| Crystal | System | Method | Total spin population on the Co atoms [electrons] | Total spin population on the O atoms [electrons] | Total spin population on the Zr atoms [electrons] |
|---|---|---|---|---|---|
| monoclinic zirconium oxide | Co_Zr center, Q = -1, S = 2, ~C1 | HSE06 | 3.20 | 0.78 | 0.02 |